Simulation summary

the gas-phase dissociative ionization e⁻ + MgCp(NEt2) → Mg(NEt2) + Cp⁺ + 2 e⁻
functional: ωB97M-V//ωB97X-D3(BJ)
remark: not checked against measurements
thermochemical threshold Eth(0 K): 12.03 eV

the gas-phase ion-pair formation e⁻ + In(SiCl3)Cl2 → In(SiCl3)Cl⁺ + Cl⁻ + e⁻
functional: CCSD(T)//ωB97X-D3(BJ)
remark: not checked against measurements
thermochemical threshold Eth(0 K): 7.37 eV

the gas-phase dissociative electron attachment e⁻ + Mg(EtCp)(OH) → Mg(EtCp) + OH⁻
functional: CCSD(T)//ωB97X-D3(BJ)
remark: not checked against measurements
thermochemical threshold Eth(0 K): 2.94 eV

the gas-phase dissociative ionization e⁻ + TaClBr4 → TaClBr3 + Br⁺ + 2 e⁻
functional: CCSD(T)//ωB97X-D3(BJ)
remark: not checked against measurements
thermochemical threshold Eth(0 K): 14.50 eV